Calculated properties

1. wurtzite AlN co-doped with Be (4.17% of cation sites) and Zr (4.17% of cation sites), stress-free, Al₄₄Be₂Zr₂N₄₈ SQS supercell, one configuration: r2SCAN+rVV10 mean Born effective charge of Al (perpendicular to c) 2.55 e, mean Born effective charge of Al (along c) 2.71 e, mean Born effective charge of Be (perpendicular to c) 1.84 e, mean Born effective charge of Be (along c) 1.85 e, mean Born effective charge of Zr (perpendicular to c) 3.66 e, mean Born effective charge of Zr (along c) 4.15 e
2. amorphous oxide with a metal composition of In:Ga:Zn = 4:2:3, O atom (neighbours Zn at 1.94 Å (which has 4 O), Ga at 2.06 Å (5 O), Zn at 2.12 Å (5 O), In at 2.30 Å (5 O); 3.25 Å from the defect) at an O vacancy (charge 0; the missing O was bonded to 3 In and 1 Zn; nearest metals In at 1.8 Å, Zn at 1.8 Å, In at 2.5 Å, In at 3.1 Å and Zn at 3.6 Å): LAK ΔSCF on r2SCAN geometries (remark: not checked against measurements; a learned potential made the glass) core-level O 1s binding-energy shift (relative to its element's mean in the defect-free film) -0.30 eV
3. isolated Ni⁰–Xe⁰ atom pair, classical trajectories on the repulsive branch of the lowest potential curve found, at the stated c.m. energy: scalar-relativistic MP2 (remark: not checked against measurements; less sure, as one determinant describes the pair poorly; far from CCSD(T), as second order isn't enough) momentum-transfer cross section (at 100 eV) 4.30 Å²
4. a bilayer of MoSSe (S-Mo-Se from the bottom) on MoSe2 midway between AbA BaB and AbA CbC stacking, sites lettered from the bottom, anions in capitals, strained to a common lattice: rev-vdW-DF2 in Quantum ESPRESSO on VASP's geometries (remark: not checked against measurements; sensitive to the choice of valence shells) energy relative to AbA BaB stacking 20.24 meV per unit cell
5. monoclinic (P21/c) ZrO₂ with Y on 6.25% and Ge on 3.12% of cation sites and compensating vacancies on 1.56% of O sites, stress-free, Zr₂₉Y₂GeO₆₃ SQS supercell, one configuration: HSE06 mean static permittivity (at fixed strain) 19.1, lowest principal static permittivity (at fixed strain) 16.4, middle principal static permittivity (at fixed strain) 19.6, highest principal static permittivity (at fixed strain) 21.1
6. Si₃Ge in the P-4m2 structure with 4.17% N occupancy of the Si sublattice (1.5×10²¹ cm⁻³), ordered alloy, periodic array of neutral dopants, site beside 4 Si, at the undoped r2SCAN lattice, site symmetry m, no spin-orbit coupling: r²SCAN (remark: not checked against measurements; another form is close in energy, and other methods may prefer it) share of the conduction band edge on N 0.1 %, spin splitting of the conduction band edge (minority minus majority) 0.021 eV
7. F_O in amorphous In-Ga-Zn-O (In:Ga:Zn = 5:1:6), 3-fold O site, pre-defect bonds to In of 2.14/2.20/2.21 Å: DD-PBE0 (remark: a learned potential made the glass; not checked against measurements; one site in one model; includes a lasting rearrangement of the glass) transition level below conduction band (+1/-1) -0.50 eV
8. Sn-doped 4H-SiC (P6₃mc, 1.56% of C sites substituted, 7.6×10²⁰ cm⁻³), neutral dopant in a periodic supercell, hexagonal site with 4 Si neighbors, undoped r2SCAN lattice parameters, 3m site symmetry, without SOC: HSE06 on r2SCAN geometries (remark: this method missed its lab check; another form is close in energy, and other methods may prefer it; other states lie between the host-like edges) calculated change in the band gap on doping (between the host-like band edges) 0.108 eV
9. clean m-ZrO₂(1̄11), C atom (bonded to 3 H and C) of intact adsorbed acetic acid, coverage 0.75 × 10¹⁴ cm⁻²: r2SCAN ΔSCF on r2SCAN+rVV10 geometries (remark: its lab check passed, but had no case like this; at best metastable, as a reacted form is lower) core-level C 1s binding energy (from the vacuum level of the adsorbate-free surface, calibrated to one measured line) 290.24 eV
10. BaNi2Si2 [Cmcm], r2SCAN structure, axes b < a < c: r²SCAN product ρλ of resistivity and mean free path (constant mean free path, along a) 26.8 ×10⁻¹⁶ Ω m², product ρλ of resistivity and mean free path (constant mean free path, along b) 23.2 ×10⁻¹⁶ Ω m², product ρλ of resistivity and mean free path (constant mean free path, along c) 23.1 ×10⁻¹⁶ Ω m², product ρλ of resistivity and mean free path (constant mean free path, from the conductivity's mean over directions) 24.3 ×10⁻¹⁶ Ω m²
11. amorphous SiO₂ with a methylated surface, used as a model of SiOCH, having 2.8 Si-CH₃ and 1.4 OH per square nanometer, reaction O-H* + Ru(EtCp)(dmpd) → O-Ru(EtCp)* + Hdmpd (Ru(EtCp)(dmpd) = (2,4-dimethylpentadienyl)(ethylcyclopentadienyl)ruthenium) at a full inhibitor layer of acetic acid (bound by AcOH + OH* → C2H3O2* + H2O; 0.7 per nm²), 1.45 nm² periodic slab, gas held at 10 Pa: transition-state theory on rev-vdW-DF2//r2SCAN+rVV10 (remark: not checked against measurements; one patch of a glass that a learned potential made; the slab may have a lower form; the top may be a constrained point on the way into the layer; with estimated vibrations) log10 of the net rate per site in s⁻¹, ignoring competing reactions (150 °C) -16.2, log10 of the net rate per site in s⁻¹, ignoring competing reactions (250 °C) -12.2, log10 of the net rate per site in s⁻¹, ignoring competing reactions (350 °C) -10.0
12. layered hexagonal phase of AlN containing magnesium at 4.17% and tantalum at 2.08% of the cation sites, constrained to stay flat, stress-free, Al₄₅Mg₂TaN₄₈ SQS supercell, one configuration: r2SCAN+rVV10 volume per cation site 19.68 Å³, c/a ratio 1.256